Calculated properties

crystal & space group & functional & result \\
\hline
monoclinic Ta$_{2}$PtSe$_{7}$ & No. 12 & r²SCAN+rVV10 & exfoliation energy 22.4 meV/Å²; exfoliation energy without the dispersion term 4.43 meV/Å² \\
orthorhombic Tl$_{2}$GeO$_{3}$ & No. 36 & r²SCAN+rVV10 & exfoliation energy 24.48 meV/Å² \\